Calculated properties

When MgAg2Se4 [I41/a] is calculated with DFT-LDA (remark: doubtful: the average over energy may be far from the value at the Fermi level itself, and can even change the other way), the density of states within about 0.4 eV of the Fermi level is 0.314 states/eV per atom.
When HfBe2 [No. 191] is calculated with vdW-DF3-opt2, the lowest optical phonon at the zone centre (negative if imaginary) is 355.1 cm⁻¹.
We ran r²SCAN on B19 MoIr [Pmma] and found that its electron-phonon coupling constant λ is 0.540 and its electrons' mean free path at 300 K is 7.092 nm.
We ran HSE on BaMgAu2Al2 [P-3m1] (remark: without LO-TO splitting) and found that its top optical phonon is 292 cm-1.
When CdSbO2F [No. 11] ((100)-plane biaxial strain: +1%) is calculated with HSE06+D3(BJ), the calculated band gap is 3.2 eV.
We ran r²SCAN on Al2B3N5 [No. 160] (under 10 GPa pressure) and found that its change in volume is -3.285 %.
We ran GGA-PBEsol on AgAuO2 [No. 47] and found that its volume is 15 Å³/atom.
We ran HSE on ZrMnZn4 [No. 216] (remark: without LO-TO splitting) and found that its top optical phonon is 291 cm-1.
We ran GGA-PBEsol on Pd2CuSn [No. 139] and found that its elastic constant C13 is 156.5 GPa, its elastic constant C33 is 202.7 GPa, its elastic constant C44 is 69.30 GPa, its Poisson's ratio (Hill average) is 0.376, its longitudinal speed of sound in a polycrystal is 4.581 km/s and its transverse speed of sound in a polycrystal is 2.044 km/s.
When La2PdCu [No. 225] is calculated with MACE-MPA-0 (machine-learned potential), the energy of formation is -0.5 eV/atom.
We ran vdW-DF2 on Al2NP [No. 160] (under 5 GPa pressure) and found that its volume is 15 Å³/atom.
We ran r²SCAN on Pb3CdTe2S2 [Pmmm] (remark: doubtful) and found that its hole mass (harmonic mean over directions) is 0.087 m_e.
We ran r2SCAN+rVV10 on SnGeO2 [No. 7] and found that its density is 5.366 g/cm³, its mean distance to the nearest neighbour is 1.956 Å, its lattice constant a is 4.892 Å, its lattice constant b is 5.474 Å, its lattice constant c is 5.163 Å and its β of the conventional cell is 91.50 °.
We ran r²SCAN on HfNiZn2 [No. 216] and found that its volume is 14 Å³/atom.
When La2PtCuZn4 [No. 38] is calculated with GGA-PBEsol, the energy of formation is -0.5 eV/atom.
We ran B1WC on Si3Ge7 [No. 160] and found that its calculated band gap is 1.1 eV.
When SnWMoS6 [No. 8] is calculated with r2SCAN+rVV10, the energy of formation is -0.7 eV/atom.
When LaZrTaO6 [No. 102] is calculated with r2SCAN+rVV10, the calculated band gap is 3.7 eV.
We ran PET-MAD-S 1.6 (machine-learned potential) on LaAuZn2Sn [No. 107] and found that its volume is 22 Å³/atom.
When VWPt6 [P-6m2] is calculated with PET-OMat-S (machine-learned potential), the elastic constant C44 is 76.74 GPa, the Poisson's ratio (Hill average) is 0.338, the longitudinal speed of sound in a polycrystal is 4.476 km/s, the transverse speed of sound in a polycrystal is 2.213 km/s and the elastic Debye temperature is 298.1 K.
When Sr3CaCl8 [No. 139] is calculated with SevenNet-0 (machine-learned potential), the lowest optical phonon at the zone centre (negative if imaginary) is 10.20 cm⁻¹.
When L12 TiPd3 (uniaxial [111] strain of -1.5%) is calculated with LAK, the energy relative to the unstrained cell is 2.949 meV/atom and the uniaxial stress, positive in tension is -4.012 GPa.
When ZrMo3S5Te3 [No. 156] is calculated with r2SCAN+D3(BJ), the density of states within about 0.4 eV of the Fermi level is 0.208 states/eV per atom, the spin polarisation near the Fermi level is 24.73 % and the largest spin moment on one atom is 0.341 μB.
When La2Al3Ga [No. 25] is calculated with HSE, the calculated band gap is 0.0 eV.
When Ca4ZnHg3As4 [No. 1] is calculated with GGA-PBEsol, the volume is 24 Å³/atom.
When Pt2GeO6 [C2/m] is calculated with r2SCAN+rVV10 (remark: doubtful), the hole mass (harmonic mean over directions) is 2.156 m_e.
We ran vdW-DF-cx on TlInSe2 [No. 160] and found that its energy of formation is -0.6 eV/atom.
We ran DFT-LDA on Ti4IrAg [No. 123] and found that its volume is 15 Å³/atom.
We ran GGA-PBEsol on Sc2C [No. 186] and found that its resistivity times mean free path, ρλ (along c) is 46.37 10⁻¹⁶ Ω m².
We ran PET-OMAD-S (machine-learned potential) on CdMg5S5Se [No. 156] and found that its volume is 23 Å³/atom.
We ran GGA-PBEsol on Cs5AuO2Te [No. 123] and found that its shear modulus (Hill average) is 8.29 GPa, its Young's modulus (Hill average) is 21.93 GPa, its elastic constant C11 is 35.88 GPa, its elastic constant C12 is 8.68 GPa and its elastic constant C13 is 12.91 GPa.
When Pb2Zn3S3Se2 [R3m] (on the lattice of Hg2Zn3S3Se2) is calculated with HSE, the calculated band gap is 1.2 eV.